DFT results

Task: estimate the BEEF-vdW result for an In_As^0 center (next to 3 Ga and 1 In) in InGa3N2As2 (space group #6) (supercell of 32 atoms).
Answer: DOS within ~0.4 eV of E_F 0.168 states/eV per atom

Task: estimate the r2SCAN result for the (100) surface of Mg2Pd2In3 (space group C2/m) (4.6 Å film).
Answer: surface formation energy 0.96 J/m^2

Task: estimate the HSE06 result for a Ni_Mg center in MgY2N (space group #194) (1 out of 8).
Answer: energy of substitution 0.91 eV

Q: What does LDA give for the Y3ZnN(100) surface (space group #63) (3.5 Å slab) (remark: doubtful: it includes the strain energy of another functional's geometry)?
A: The surface formation energy is 1.42 J/m^2.

Task: estimate the HSE06 result for the (001) surface of KLiCu2Cl4 (space group I222) (4.0 Å film).
Answer: electron affinity 2.12 eV

Task: estimate the r2SCAN result for Ba4MgZn3Ge4 (space group #44).
Answer: DOS within ~0.4 eV of E_F 0.251 states/eV per atom and mixing enthalpy with respect to P63/mmc BaZnGe and P63/mmc BaMgGe 12.63 meV per atom

Task: estimate the PBEsol result for the (100) surface of IrCu (space group C2/m) (10.7 Å film).
Answer: surface formation energy 2.08 J/m^2

Q: What does r2SCAN give for a V_W^0 center (next to 6 Ta and 2 Ti) in TiTa5W6 (space group #12) (supercell of 24 atoms)?
A: The average outward breathing displacement of the defect's nearest neighbours is -0.060 Å and the maximum atomic displacement in the host lattice is 0.076 Å.

Q: What does PET-MAD-S 1.6 (machine-learned potential) give for the Ag5Te2Se(010) surface (space group #15) (13.4 Å slab)?
A: The surface formation energy is 0.24 J/m^2.

Q: What does LDA give for HfTiCrSi2 (space group #65)?
A: The volume per atom is 14.4 A^3/atom.

Q: What does evGW0@r2SCAN give for GaAl2P3 (space group #186)?
A: The calculated largest gap near E_F is 2.382 eV and the calculated energy gap between occupied and unoccupied states is 2.382 eV.

Task: estimate the r2SCAN+rVV10 result for an In_Si center (site 3 of 4) in HfSi2C3 (space group #156) (1 out of 16).
Answer: calculated largest gap near E_F 0.843 eV and calculated energy gap between occupied and unoccupied states 0.000 eV

Task: estimate the PBEsol result for an Y_Ta center in β-TaNO (space group #14) (1 out of 8) (remark: doubtful: this method may have relaxed the cell to another structure than the given one).
Answer: energy of substitution 2.46 eV

Task: estimate the TM result for the (100) surface of Si2CGe (space group Fmm2) (7.0 Å film).
Answer: ionization potential (IP) 4.98 eV

Q: What does PBEsol give for a (11-20) film of CaLaPd4Ga2 (around 9 angstroms thick, outermost calcium swapped out for magnesium)?
A: The nearest-neighbor distance averaged over all atoms is 2.638 Å, the thickness excluding van der Waals radii is 6.707 Å and the nearest-neighbor distance between a substituted site and the rest of the film is 2.810 Å.

Task: estimate the HSE06 result for a H_i^0 center in RbYIn2Cl6 (space group #146) (30-site supercell, all Δμ = 0 relative to the elemental phases) (remark: doubtful: it includes the strain energy of another functional's geometry).
Answer: formation energy E_f 1.74 eV